Simulation summary

With r2SCAN meta-GGA, we obtain for carbon in place of silicon close to where SiO2 meets the polar surfaces of the 4H polytype of SiC (2.3 Å deep in a-SiO2 on C-face 4H-SiC (000-1), interface 2, 4 O neighbours) (remark: one site in one model; a metastable level in HSE06; includes a wider rearrangement of the stack; involves a charge that breaks a bond of the interface's own; not converged with the cell's size; the same calculation in HSE06 missed its lab check) a (0/-1) charge transition level above the VBM of 4H-SiC of 2.25 eV and a (-1/-2) charge transition level above the VBM of 4H-SiC of 2.12 eV. Calculations on an F atom (bonded to 3 In of the surface) of reacted ClF3 (split into ClF2 (on In and O) and F (on In)) on bare (111) slab of bixbyite-phase In2O3 (surface coverage 0.56 nm⁻²) with PBEsol ΔSCF on r2SCAN+rVV10 geometries (remark: its lab check passed, but had no case like this; other products may be lower) yield a F 1s core ionization energy (relative to the vacuum level of the surface with no adsorbate, calibrated using one experimental peak) of 689.57 eV. Calculations on a single Pd adatom on bare CoSi2(111), ending in a Si-Co-Si trilayer with r2SCAN+rVV10 yield a minimum adatom–Si distance in the ground-state adsorption geometry of 2.41 angstrom, an adatom height at the lowest-energy site, relative to the outermost atom of the clean surface of 0.91 angstrom, a Bader charge at the most stable site of -0.45 e and an absolute value of the Hirshfeld-projected spin moment on the adatom, most stable site of 0.00 μ_B. Calculations on the Sc-H pair (Sc_Al–H_i) in w-aluminium nitride (net magnetization 0 μB (q = +1), 1 μB (q = 0), metastable geometry for q = 0) with r2SCAN meta-GGA (remark: one charge is never the lowest (negative U); such energies were too low in their lab check) yield an optical ionization energy (vertical) for electron detrapping from charge 0 of 1.83 eV and a classical (Franck-Condon) emission energy for radiative hole capture at charge 0 of 3.08 eV. With r2SCAN meta-GGA, we obtain for a Zn atom (bonded to 4 O; 2.77 Å from the defect) at interstitial H (charge -1; as a hydroxyl; nearest metals Ga at 2.3 Å, Zn at 2.5 Å, Zn at 2.8 Å, Ga at 2.9 Å and In at 2.9 Å) in a-InGaZnO (In:Ga:Zn = 2:3:1) (remark: such values missed their lab check; a learned potential made the glass; it may ionize in a larger cell; metals trap two of the electrons, and in HSE06 such forms are almost never as stable as charge +1) a QCC C_Q for Zn-67 of -16.7 MHz and an EFG asymmetry parameter η of 0.51. Calculations on the gas-phase ligand exchange Al(C2H5)(CH3)Cl + Zn(C2H5)2 → Al(C2H5)2Cl + Zn(C2H5)(CH3) with ωB97X-D3(BJ) yield an internuclear separation of the reacting Al–C bond in the first reactant of 1.94 angstrom, a MBO of the reacting Al–C bond in reactant 1 of 1.11, an Al Hirshfeld charge (first reactant) of 0.57 e, a r(Zn-C) for the reacting bond of reactant 2 of 1.96 angstrom, a second-reactant Mayer bond order for the Zn–C bond that undergoes reaction of 0.97 and a Hirshfeld charge on Zn in the second reactant of 0.48 e. With r2SCAN+rVV10, we obtain for a Cl atom (bonded to W) of intact adsorbed WCl5 on clean (100) surface of TiN (surface coverage 0.86 nm⁻²) a bond distance R(Cl–W) of 2.36 angstrom and a height along the surface normal, measured from the adsorbate-free slab's topmost heavy atom of 4.6 angstrom. With r2SCAN meta-GGA, we obtain for a freestanding NW (wire axis ∥ [100], D = 1.15 nm) of cubic osmium monosilicide (Pm-3m) (longitudinal transport at 300 K, one 24-atom Os12Si12 unit per period) (remark: not checked against measurements; magnetic here, unlike the bulk, perhaps spuriously; another spin state competes; another spin state is nearly tied, and may conduct very differently) a Sharvin conductance of 10.9 G₀, a ballistic conductance per unit area of 0.814 ×10¹⁵ S/m², an area-normalized ballistic conductance relative to bulk of 1.88, a bulk-normalized conductivity (CRTA, same τ as bulk) of 0.945 and a majority-spin fraction of the ballistic conductance of 47 %. Calculations on In at an Ni site in a-Ni60Nb40 (mean value over the sites sampled) with RPBE on r2SCAN geometries (remark: not checked against measurements; a learned potential made the glass; only 2 sites gave a value) yield an E_sub (vs. bulk In and bulk Ni) of 1.30 eV. Calculations on the reaction Cu* + Cl* + HCOOH(g) → Cu vacancy + Cu(HCOO)(g) + HCl(g) at a top Cu atom (originally bonded to 3 Cl) on (110) CuCl (in-plane supercell area: 1.60 nm2) with HSE06-D3(BJ)//r2SCAN+rVV10 (remark: r2SCAN+rVV10 missed its lab check on which materials etch; the whole slab distorted, so it may not be the real surface) yield an overall reaction energy per removed atom of 3.68 eV. Calculations on an O atom (bonded to 2 Ga; 2.61 Å from the defect) at interstitial H (charge -1; as H on metal; nearest metals Ga at 1.6 Å, Ga at 1.7 Å, Ga at 2.8 Å, Ga at 3.0 Å and Ga at 3.1 Å) in gallium zinc oxide (amorphous, 5 Ga per 1 Zn) with HSE06 on r2SCAN geometries (remark: such values missed their lab check; a learned potential made the glass; usually not the lowest form at this charge) yield a ¹⁷O C_Q of 5.00 MHz. Calculations on Ga diffusing by the vacancy mechanism in hexagonal molybdenum monocarbide (P-6m2) (Mo sublattice, paired with V_Mo, rich limits at the elemental references or the onset of spontaneous vacancy formation, other compounds not considered) with r2SCAN meta-GGA (remark: this method missed its lab check; diffusion in real samples may be far faster) yield an activation energy of diffusion with equilibrium vacancies, Mo-rich of 8.10 eV and an activation energy of diffusion with equilibrium vacancies, C-rich of 7.67 eV. With ωB97X-D3(BJ), we obtain for the reactant complex of the gas-phase abstraction ScCp2Cl + SiH3 → ScCp2 + SiH3Cl (spin multiplicity 2) an entropy difference ΔS vs. free reactants (298 K, 1 bar) of -162.1 J/(mol K), a r_Sc–Si (extra reactant–reactant bond) of 2.80 angstrom, a Mayer bond order of the additional Sc–Si bond between the two reactants of 0.44, a Hirshfeld group charge Q of the atoms originating from the first reactant of 0.01 e and a spin density summed over the first reactant's atoms of 0.47. With HSE06-D3//r2SCAN+rVV10, we obtain for SiMe3Cl adsorbed on InP(100)-(2×2), ending in P dimers with one H each (coverage 0.72 per nm², intact) (remark: not checked against measurements) an adsorption energy (negative if bound) of -0.71 eV. With r2SCAN+rVV10, we obtain for (Al, H) co-doped anatase TiO2 (1 Al_Ti + 1 H_i in 16 f.u.) (stress-free P1 structure, lowest-energy arrangement identified, parent anatase axes, a ≤ b) (remark: this method missed its lab check) a soft-mode share of the a-axis lattice permittivity of 0.10. Calculations on CH3CHCH2N(CH3)CH3(ads) on Ni2Al3(10-11) with Al termination with r2SCAN+rVV10//rev-vdW-DF2 (remark: the same calculation in rev-vdW-DF2 missed its lab check) yield a formation energy (gas-phase references: CH4, NH3, H2) of 2.88 eV.